Simulation summary

formula & symmetry & case & functional & remark & result \\
\hline
Ru2B3 & P63/mmc & - & LAK & not checked against measurements & ballistic conductance per area (across the (0001) plane) 0.354 ×10¹⁵ S/m²; ballistic conductance per area (across the (10-10) plane) 0.502 ×10¹⁵ S/m²; ballistic conductance per area (across the (11-20) plane) 0.533 ×10¹⁵ S/m²; ballistic conductance per area (across the (10-11) plane) 0.514 ×10¹⁵ S/m²; ballistic conductance per area (mean over all planes) 0.507 ×10¹⁵ S/m² \\
near-interfacial V_O in model 2 of an amorphous SiO2/InGaZnO4 bilayer, both layers amorphous & - & a-InGaZnO4 side, 5.5 Å from interface 2, local coordination 3 Ga + 1 In, Fermi level at the valence band maximum of a-InGaZnO4, O2 molecule reference & r²SCAN & one site in one model; not converged with the cell's size; a lower structure may be missing; not checked against measurements & formation energy (charge +2) -0.76 eV \\